With r2SCAN, we obtain for C segregant at the Σ3 (112)[1-10] STGB in bcc W (solute coverage of one atom per 0.74 nm²) (remark: not checked against measurements) a free-surface segregation energy from an interstitial site in bulk W (negative if bound), solute left where the cleavage finds it of -1.94 eV.